Simulation summary

According to harmonic transition-state theory on r2SCAN+rVV10//rev-vdW-DF2, scission of surface-bound CH3NC(CH3)NCH2 into surface-bound CH3CNCH3 and CH2N on the Al/Sc termination of Al3Sc(111) (remark: the same calculation in rev-vdW-DF2 missed its lab check on barriers) has a log10 of the forward rate constant in s⁻¹ at 200 °C of 3.0, a log10 of the forward rate constant in s⁻¹ at 300 °C of 4.6, a log10 of the forward rate constant in s⁻¹ at 400 °C of 5.7, a log₁₀(k_−1/s⁻¹), reverse step, per site with θ = 1 for each reacting adsorbate, T = 300 °C of 2.9 and a log10 of the reaction probability per incident gas molecule at 300 °C of 0.0.
According to harmonic transition-state theory on RPBE//rev-vdW-DF2, the reaction CH3C(CH3)NC(CH3)N* → CH3C(CH3)N* + CH3CN* on Co/Si-terminated CoSi(100) has a log10 of the forward rate constant in s⁻¹ at 200 °C of 4.8, a log10 of the forward rate constant in s⁻¹ at 300 °C of 6.2, a log10 of the forward rate constant in s⁻¹ at 400 °C of 7.2 and a log₁₀(k_−1/s⁻¹), reverse step, per site with θ = 1 for each reacting adsorbate, T = 300 °C of -0.7.
At the harmonic transition-state theory on r2SCAN+rVV10//rev-vdW-DF2 level, the reaction BHCl2* → BHCl* + Cl* on Rh(111) (remark: the same calculation in rev-vdW-DF2 missed its lab check on barriers; the slab's lower magnetic state isn't used; further bonds break past the saddle) shows a log10 of the forward rate constant in s⁻¹ at 200 °C of 11.9, a log10 of the forward rate constant in s⁻¹ at 300 °C of 12.0, a log10 of the forward rate constant in s⁻¹ at 400 °C of 12.2, a log₁₀(k_−1/s⁻¹), reverse step, per site with θ = 1 for each reacting adsorbate, T = 300 °C of 9.8 and a log10 of the reaction probability per incident gas molecule at 300 °C of 0.0.
At the harmonic transition-state theory on optB88-vdW//rev-vdW-DF2 level, CH3CH2CHC* → CH3CHCHC* + H* on Al/Rh-terminated RhAl(110) (remark: the same calculation in rev-vdW-DF2 missed its lab check on barriers) shows a log10 of the forward rate constant in s⁻¹ at 200 °C of 4.5, a log10 of the forward rate constant in s⁻¹ at 300 °C of 5.9, a log10 of the forward rate constant in s⁻¹ at 400 °C of 6.9 and a log₁₀(k_−1/s⁻¹), reverse step, per site with θ = 1 for each reacting adsorbate, T = 300 °C of 7.3.
At the harmonic transition-state theory on r2SCAN+rVV10//rev-vdW-DF2 level, CHCHCHCHCC* decomposition to CCHCHCHCC* + H* over Mo/N-terminated β-Mo2N(001) (remark: the same calculation in rev-vdW-DF2 missed its lab check on barriers) shows a log10 of the forward rate constant in s⁻¹ at 200 °C of 7.4, a log10 of the forward rate constant in s⁻¹ at 300 °C of 8.5, a log10 of the forward rate constant in s⁻¹ at 400 °C of 9.3 and a log₁₀(k_−1/s⁻¹), reverse step, per site with θ = 1 for each reacting adsorbate, T = 300 °C of 5.8.
According to harmonic transition-state theory on rev-vdW-DF2, the reaction Ru(CH3)Cp(CO)2* → Ru(cyclo[CCHCHCHCH])(CH3)(CO)2* + H* on Ru(0001) (remark: this method missed its lab check on barriers; it probably has a faster way to split) has a log10 of the forward rate constant in s⁻¹ at 200 °C of 11.9, a log10 of the forward rate constant in s⁻¹ at 300 °C of 12.0, a log10 of the forward rate constant in s⁻¹ at 400 °C of 12.1, a log₁₀(k_−1/s⁻¹), reverse step, per site with θ = 1 for each reacting adsorbate, T = 300 °C of -2.7 and a log10 of the reaction probability per incident gas molecule at 300 °C of 0.0.
At the harmonic transition-state theory on rev-vdW-DF2 level, the reaction H2O* → OH* + H* on Ni(111) (remark: this method missed its lab check on barriers) shows a log10 of the forward rate constant in s⁻¹ at 200 °C of 4.2, a log10 of the forward rate constant in s⁻¹ at 300 °C of 5.6, a log10 of the forward rate constant in s⁻¹ at 400 °C of 6.5, a log₁₀(k_−1/s⁻¹), reverse step, per site with θ = 1 for each reacting adsorbate, T = 300 °C of 2.3 and a log10 of the reaction probability per incident gas molecule at 300 °C of -5.7.
At the harmonic transition-state theory on RPBE//rev-vdW-DF2 level, the elementary step SiHF* + * → SiH* + F* on Mo(321) shows a log10 of the forward rate constant in s⁻¹ at 200 °C of 7.1, a log10 of the forward rate constant in s⁻¹ at 300 °C of 8.1, a log10 of the forward rate constant in s⁻¹ at 400 °C of 8.7 and a log₁₀(k_−1/s⁻¹), reverse step, per site with θ = 1 for each reacting adsorbate, T = 300 °C of 4.2.
According to harmonic transition-state theory on RPBE//rev-vdW-DF2, the reaction Ta(CH3)3Cl2* + Si* → Ta(CH3)3Cl* + SiCl* on Si-terminated TaSi2(10-12) (remark: a lower path, on which other bonds change too, may exist) has a log10 of the forward rate constant in s⁻¹ at 200 °C, per site at unit coverages of -1.6, a log10 of the forward rate constant in s⁻¹ at 300 °C, per site at unit coverages of 1.0, a log10 of the forward rate constant in s⁻¹ at 400 °C, per site at unit coverages of 2.8 and a log₁₀(k_−1/s⁻¹), reverse step, per site with θ = 1 for each reacting adsorbate, T = 300 °C of -7.2.
According to harmonic transition-state theory on optB88-vdW//rev-vdW-DF2, the reaction SiH3N(CH3)2* → SiH2N(CH3)2* + H* on Ni-terminated δ-Ni2Si(100) (axes b < a < c) precovered with 1.3 iPr-amd per nm² (1.57 nm² cell, iPr-amd: N,N'-diisopropylacetamidinate) (remark: the same calculation in rev-vdW-DF2 missed its lab check on clean surfaces' barriers; the surface itself rearranges; the layer rearranges into a higher form than its reference, and a lower one may exist; may be too fast, as any rise to the separated fragments isn't counted) has a log10 of the forward rate constant in s⁻¹ at 200 °C of 8.7, a log10 of the forward rate constant in s⁻¹ at 300 °C of 9.3 and a log10 of the forward rate constant in s⁻¹ at 400 °C of 9.7.
According to harmonic transition-state theory on RPBE//rev-vdW-DF2, the reaction Al(C2H5)(acac)* → Al(acac)* + C2H5* on Al-terminated RuAl(100) (acac: acetylacetonate) has a log10 of the forward rate constant in s⁻¹ at 200 °C of -5.6, a log10 of the forward rate constant in s⁻¹ at 300 °C of -2.5, a log10 of the forward rate constant in s⁻¹ at 400 °C of -0.3 and a log₁₀(k_−1/s⁻¹), reverse step, per site with θ = 1 for each reacting adsorbate, T = 300 °C of 2.8.
At the harmonic transition-state theory on rev-vdW-DF2 level, the reaction OCHC(O)O* → OC(O)CO* + H* on Cu(111) (remark: this method missed its lab check on barriers) shows a log10 of the forward rate constant in s⁻¹ at 200 °C of 2.2, a log10 of the forward rate constant in s⁻¹ at 300 °C of 4.1, a log10 of the forward rate constant in s⁻¹ at 400 °C of 5.4 and a log₁₀(k_−1/s⁻¹), reverse step, per site with θ = 1 for each reacting adsorbate, T = 300 °C of 8.9.
At the harmonic transition-state theory on RPBE//rev-vdW-DF2 level, the reaction between the adsorbates Ti(N(CH3)2)2Cl2 and AlH(CH3)2 that leaves Ti(N(CH3)2)2Cl and AlH(CH3)2Cl bound to the aluminum-terminated (110) face of gamma-TiAl (remark: the saddle is only one stage's, and another may be higher; DFT didn't follow the whole path) shows a log10 of the forward rate constant in s⁻¹ at 200 °C, per site at unit coverages of 5.5, a log10 of the forward rate constant in s⁻¹ at 300 °C, per site at unit coverages of 6.9 and a log10 of the forward rate constant in s⁻¹ at 400 °C, per site at unit coverages of 8.0.
At the harmonic transition-state theory on optB88-vdW//rev-vdW-DF2 level, the reaction CH3CH2OH* + Cl* → CH3CH2O* + HCl* on the Ir(111) surface (remark: the same calculation in rev-vdW-DF2 missed its lab check on barriers) shows a log10 of the forward rate constant in s⁻¹ at 200 °C, per site at unit coverages of 2.0, a log10 of the forward rate constant in s⁻¹ at 300 °C, per site at unit coverages of 4.1, a log10 of the forward rate constant in s⁻¹ at 400 °C, per site at unit coverages of 5.6 and a log₁₀(k_−1/s⁻¹), reverse step, per site with θ = 1 for each reacting adsorbate, T = 300 °C of 12.6.
At the harmonic transition-state theory on r2SCAN+rVV10//rev-vdW-DF2 level, the surface step H2* + Cl* → HCl* + H* over Al/Co-terminated CoAl(110) (remark: the same calculation in rev-vdW-DF2 missed its lab check on barriers; only an estimate, as no saddle converged; the slab's lower magnetic state isn't used) shows a log10 of the forward rate constant in s⁻¹ at 200 °C, per site at unit coverages of -2.9, a log10 of the forward rate constant in s⁻¹ at 300 °C, per site at unit coverages of -0.7, a log10 of the forward rate constant in s⁻¹ at 400 °C, per site at unit coverages of 0.9 and a log₁₀(k_−1/s⁻¹), reverse step, per site with θ = 1 for each reacting adsorbate, T = 300 °C of 6.3.
According to harmonic transition-state theory on RPBE//rev-vdW-DF2, the reaction SiCl2* → SiCl* + Cl* on Ni/Si-terminated NiSi(010) (axes b < a < c) (remark: the surface itself rearranges) has a log10 of the forward rate constant in s⁻¹ at 200 °C of 8.1, a log10 of the forward rate constant in s⁻¹ at 300 °C of 8.9, a log10 of the forward rate constant in s⁻¹ at 400 °C of 9.4, a log₁₀(k_−1/s⁻¹), reverse step, per site with θ = 1 for each reacting adsorbate, T = 300 °C of 4.9 and a log10 of the reaction probability per incident gas molecule at 300 °C of 0.0.
According to harmonic transition-state theory on rev-vdW-DF2, the reaction C2H6* → C2H5* + H* on Si-terminated IrSi(011) (axes b < a < c) (remark: this method missed its lab check on barriers) has a log10 of the forward rate constant in s⁻¹ at 200 °C of 2.0, a log10 of the forward rate constant in s⁻¹ at 300 °C of 3.6, a log10 of the forward rate constant in s⁻¹ at 400 °C of 4.7, a log₁₀(k_−1/s⁻¹), reverse step, per site with θ = 1 for each reacting adsorbate, T = 300 °C of 0.7 and a log10 of the reaction probability per incident gas molecule at 300 °C of -8.3.
At the harmonic transition-state theory on optB88-vdW//rev-vdW-DF2 level, PF3* → PF2* + F* on the Si-terminated (10-11) surface of hexagonal MoSi2 (remark: the same calculation in rev-vdW-DF2 missed its lab check on barriers) shows a log10 of the forward rate constant in s⁻¹ at 200 °C of 8.2, a log10 of the forward rate constant in s⁻¹ at 300 °C of 9.0, a log10 of the forward rate constant in s⁻¹ at 400 °C of 9.5 and a log10 of the reaction probability per incident gas molecule at 300 °C of -0.1.
According to harmonic transition-state theory on optB88-vdW//rev-vdW-DF2, the Cl-elimination step cyclo[CH(SiCl2)CHCHCHCH]* → cyclo[CH(SiCl)CHCHCHCH]* + Cl* on a CoSi2(110) slab with Co/Si termination (remark: the same calculation in rev-vdW-DF2 missed its lab check on barriers) has a log10 of the forward rate constant in s⁻¹ at 200 °C of 10.5, a log10 of the forward rate constant in s⁻¹ at 300 °C of 11.0, a log10 of the forward rate constant in s⁻¹ at 400 °C of 11.4 and a log₁₀(k_−1/s⁻¹), reverse step, per site with θ = 1 for each reacting adsorbate, T = 300 °C of 13.1.
According to harmonic transition-state theory on r2SCAN+rVV10//rev-vdW-DF2, Al(CH2CHCH2)I2* → Al(CH2CHCH2)I* + I* on Al/Ni-terminated NiAl(110) (remark: the same calculation in rev-vdW-DF2 missed its lab check on barriers; a bond is so stretched that an adsorbate may be little more than its pieces) has a log10 of the forward rate constant in s⁻¹ at 200 °C of 9.8, a log10 of the forward rate constant in s⁻¹ at 300 °C of 10.2 and a log10 of the forward rate constant in s⁻¹ at 400 °C of 10.5.
According to harmonic transition-state theory on optB88-vdW//rev-vdW-DF2, the reaction Al(C2H5)(acac)* → Al(C2H5)* + acac* on Al/Ir-terminated IrAl(110) (acac: acetylacetonate) (remark: the same calculation in rev-vdW-DF2 missed its lab check on barriers; the saddle has no imaginary mode on a rigid slab; the surface itself rearranges; a much lower path may exist) has a log10 of the forward rate constant in s⁻¹ at 200 °C of -0.2, a log10 of the forward rate constant in s⁻¹ at 300 °C of 2.2, a log10 of the forward rate constant in s⁻¹ at 400 °C of 3.9 and a log₁₀(k_−1/s⁻¹), reverse step, per site with θ = 1 for each reacting adsorbate, T = 300 °C of 9.2.
According to harmonic transition-state theory on r2SCAN+rVV10//rev-vdW-DF2, dissociation of adsorbed CH3Cl into CH3* and Cl* on Al-terminated Al3Ti(110) (remark: the same calculation in rev-vdW-DF2 missed its lab check on barriers) has a log10 of the forward rate constant in s⁻¹ at 200 °C of 4.1, a log10 of the forward rate constant in s⁻¹ at 300 °C of 5.6, a log10 of the forward rate constant in s⁻¹ at 400 °C of 6.6, a log₁₀(k_−1/s⁻¹), reverse step, per site with θ = 1 for each reacting adsorbate, T = 300 °C of -7.9 and a log10 of the reaction probability per incident gas molecule at 300 °C of -6.3.
According to harmonic transition-state theory on optB88-vdW//rev-vdW-DF2, the Langmuir–Hinshelwood step SiI* + H* → HI* + Si* on Si-terminated tetragonal WSi2(112) (remark: the same calculation in rev-vdW-DF2 missed its lab check on barriers; only an estimate, as no saddle converged) has a log10 of the forward rate constant in s⁻¹ at 200 °C, per site at unit coverages of -0.6, a log10 of the forward rate constant in s⁻¹ at 300 °C, per site at unit coverages of 2.0, a log10 of the forward rate constant in s⁻¹ at 400 °C, per site at unit coverages of 3.9 and a log₁₀(k_−1/s⁻¹), reverse step, per site with θ = 1 for each reacting adsorbate, T = 300 °C of 13.0.
According to harmonic transition-state theory on optB88-vdW//rev-vdW-DF2, Ta(NH3)I3* dissociation to Ta(NH3)I2* + I* over ε-TaN(10-11) with N termination (remark: the same calculation in rev-vdW-DF2 missed its lab check on barriers; the saddle has no imaginary mode on a rigid slab) has a log10 of the forward rate constant in s⁻¹ at 200 °C of 11.9, a log10 of the forward rate constant in s⁻¹ at 300 °C of 12.0, a log10 of the forward rate constant in s⁻¹ at 400 °C of 12.0 and a log₁₀(k_−1/s⁻¹), reverse step, per site with θ = 1 for each reacting adsorbate, T = 300 °C of 5.8.
According to harmonic transition-state theory on optB88-vdW//rev-vdW-DF2, the reaction Ti(CH3NCH2)(N(CH3)2)Cl2* → Ti(N(CH3)2)Cl2* + CH3NCH2* on Si/Ti-terminated C54-TiSi2(131) (axes a < b < c) (remark: the same calculation in rev-vdW-DF2 missed its lab check on barriers) has a log10 of the forward rate constant in s⁻¹ at 200 °C of 9.9, a log10 of the forward rate constant in s⁻¹ at 300 °C of 10.4, a log10 of the forward rate constant in s⁻¹ at 400 °C of 10.7 and a log₁₀(k_−1/s⁻¹), reverse step, per site with θ = 1 for each reacting adsorbate, T = 300 °C of 3.1.